DFT results

crystal; case; functional; remark; encounter complex energy relative to the infinitely separated molecule and glass [eV]
hydrogenated amorphous silicon carbonitride (SiCN:H) with 39% H (modelled as Si36N22C28H54); reaction Si-C + H2O → Si-OH + H-C of one molecule with one Si-C bond, at one 1.89 Å bond picked as typical, with the attacked Si bonded to 3 N and 1 C, and the leaving C to 2 H and 2 Si at angles of 107°, 110° and 115° to the bond; rev-vdW-DF2 on r2SCAN+rVV10 geometries; "not checked against measurements; the glass is a bond-switching model"; -0.41